Calculated properties

- (O2)_i in amorphous In–Ga–Zn–O (In:Ga:Zn = 1:1:2), void-edge site that at charge 0 holds end-on triplet O2, distal O not bonded to a metal, proximal O 2.46 Å from Zn, EF at the conduction band bottom, measured against gas-phase O2: HSE06 (relaxed in HSE06) (remark: a learned potential made the glass; not checked against measurements, and a related check on crystals missed; without dispersion; one site in one model) charged-state formation energy (q = 0) 0.73 eV, charged-state formation energy (q = -1) 0.32 eV, charged-state formation energy (q = -2) -0.03 eV
- amorphous In-Ga-Zn-O (In:Ga:Zn = 4:2:3), Zn atom (bonded to 4 O; 2.84 Å from the defect) at interstitial H (charge -1; as a hydroxyl; nearest metals In at 2.3 Å, Zn at 2.5 Å, In at 2.6 Å, Zn at 2.8 Å and In at 2.9 Å): r2SCAN (remark: such values missed their lab check; a learned potential made the glass; metals trap two of the electrons, and in HSE06 such forms are almost never as stable as charge +1; includes a lasting rearrangement of the glass) ⁶⁷Zn NMR quadrupolar coupling parameter C_Q 28.6 MHz, quadrupolar asymmetry parameter ηQ 0.66
- gas-phase reaction Ca(mmp)2 → Ca(mmp) + mmp, mmp: 1-methoxy-2-methyl-2-propoxo: a collision-limit estimate on PBE0-D3(BJ) (remark: not checked against measurements) log₁₀ of the upper-bound high-pressure-limit rate coefficient in s⁻¹ at 200 °C -27.7, log₁₀ of the upper-bound high-pressure-limit rate coefficient in s⁻¹ at 300 °C -19.2, log₁₀ of the upper-bound high-pressure-limit rate coefficient in s⁻¹ at 400 °C -13.3
- unsupported 6-cation-layer (001) slab cleaved from ferroelectric o-HfO2 (Pca21), polar axis c, 1×2 cell, with 2 × (OH⁻ added on the positive face and H⁺ added on the negative face), doped with 1 N for O and 1 F for O per 52 Å² cell, dopants in the outermost cation layer at the polarization's positive face: r²SCAN on r²SCAN+rVV10 geometries (remark: not checked against measurements; includes a lasting rearrangement of the host; sensitive to the arrangement of H) ΔE_vac(doped) − ΔE_vac(undoped) with ΔE_vac taken as positive minus negative polar face -0.24 eV
- (H2)_i in amorphous In–Ga–Zn–O (In:Ga:Zn = 2:2:1), averaged over void-adjacent sites: HISS + transition-state theory with r²SCAN prefactors (remark: a learned potential made the glass; not checked against measurements) log10 of the per-second rate of H2 relocation over the lowest barrier, 0 charge state, 100 °C 2.4, log10 of the per-second rate of H2 relocation over the lowest barrier, 0 charge state, 250 °C 5.3, log10 of the per-second rate of H2 relocation over the lowest barrier, 0 charge state, 400 °C 6.9
- rutile O2Ti [P4_2/mnm], Al incorporated on the Ti sublattice, charge 0, spin 1/2, about C1 symmetry, nucleus: O with 3 Ti at 1.90 to 2.02 Å, 2.77 Å from the atom with the most spin, mean of 2 alike: DD-PBE0 on HSE06 geometries (remark: the sign means little, as η is near 1) nuclear quadrupole coupling constant of ¹⁷O 1.43 MHz
- bare Ru(0001) surface, reaction [C5H5N]* + Ru(PhEt)(Et-chd) → [C5H5N]Ru(PhEt)* + Et-chd (Ru(PhEt)(Et-chd) = (1-ethyl-1,4-cyclohexadiene)(ethylbenzene)ruthenium) at a full inhibitor layer of pyridine (bound by pyridine → pyridine*; 2.5 per nm²), less one molecule per cell,, supercell area of 1.57 nm²: r²SCAN+rVV10 (remark: not checked against measurements) ΔE_rxn (separated reactants → separated products) -1.38 eV
- non-crystalline InGaZnO4, In atom (bonded to 5 O at 2.01 to 2.48 Å), defect-free, melt-quenched sample 4: LAK on r²SCAN geometries (remark: such values missed their lab check, which had only other elements; a learned potential made the glass) indium-115 quadrupolar coupling C_Q 249 MHz
- gaseous ZnBr, name: zinc monobromide: binary-encounter-Bethe (BEB) theory on Hartree-Fock orbitals with an ωB97M-V threshold (remark: not checked against measurements) total electron ionization cross section at 10 eV 0.170 Å², total electron ionization cross section at 12 eV 0.770 Å², total electron ionization cross section at 15 eV 2.17 Å², total electron ionization cross section at 20 eV 3.97 Å², total electron ionization cross section at 30 eV 5.95 Å², total electron ionization cross section at 50 eV 7.25 Å²
- Si(100)-(2×1), with one Cl on each dimer atom, reaction Cl* + BuSH → SBu* + HCl (BuSH = butanethiol), 1.18 nm² cell, gas at 10 Pa: transition-state theory on optB88-vdW//r²SCAN+rVV10 (remark: r2SCAN+rVV10 missed its lab check on sticking probabilities; the saddle covers only part of the step) activation energy for reaction out of the adsorbed state from the Arrhenius equation at 250 °C 0.67 eV, common logarithm of the forward reaction rate coefficient (per second, from the adsorbed state) at 250 °C 4.4, log10 of the reverse rate constant in s⁻¹ at 250 °C 10.4, log10 γ (γ = reaction probability per collision) at 250 °C -8.6
- the reaction CH3CH2CH2CH2* → CH3CH2CH2CH* + H* on Ir(211): RPBE//rev-vdW-DF2 reaction barrier measured from the adsorbed reactant 0.08 eV
- Al [Fm-3m], interstitial H atom at a coherent twin interface on the (111) plane: r²SCAN (VASP) (remark: not checked against measurements) segregation energy at the lowest-energy site in the fault (negative = bound) -0.021 eV